Simulation summary

compound, symmetry, functional, bulk modulus [GPa], observed
CuMg2GaSe4, I-42m, r²SCAN+rVV10, 60, -
La4GaSi3, Pmm2, r²SCAN, 64, -
HgMg₂Se₃, "Cmc2₁, #36", r²SCAN, 49, -
Cs₂U₃O₁₄Te₂, "P-1, #2", r²SCAN, 24, -
orthorhombic LaS₂, -, r²SCAN, 71, -
Mo₂LaO₆, "P2₁, #4", r²SCAN+U, 131, -
CuAlSeS, I212121, r²SCAN, 80, -
AuLa₂, "Pnma, #62", r²SCAN+D4, 46, -
Pt₃La₂Ge, "Pmm2, #25", r²SCAN, 108, -
Sn₃Ti₅O, "P6₃/mcm, #193", GGA-PBEsol, 132, -
CrNb(P2O7)2, P1, r²SCAN+U, 71, -
SnTi₄Se₈, "R-3m, #166", r²SCAN+rVV10, 40, -
GaFeV₄, "C2/m, #12", r²SCAN, 162, -
Ti₂CS MAX phase, -, r²SCAN, 189, "bulk modulus = 140 GPa (hexagonal MAX phase, polycrystal, 298 K, sound velocities)"
Zn₃CoMg₂, "R-3m, #166", r²SCAN, 80, -
Zr₆ON₂, "P-31m, #162", r²SCAN, 170, -